Computed values

Within PBE+U, the Gd-Mn-Pb-Bi compound Gd3MnPb3Bi2 in P6_3/mcm is found to have a largest spin moment on one atom of 6.940 μB.